Simulation summary

When the gas-phase ligand exchange SnCl2 + Si(CH3)3(N(CH3)2) → Sn(N(CH3)2)Cl + SiCl(CH3)3 is calculated with ωB97X-D3(BJ), the length of the newly formed Sn–N bond in the first product is 2.01 Å, the Mayer bond order of the new Sn-N bond in the first product is 1.04, the Hirshfeld partial charge on the Sn atom of the first product is 0.40 e, the length of the newly formed Si–Cl bond in the second product is 2.08 Å, the second-product Mayer bond order for the newly created Si–Cl bond is 1.09 and the q_Hirshfeld(Si) in product 2 is 0.39 e.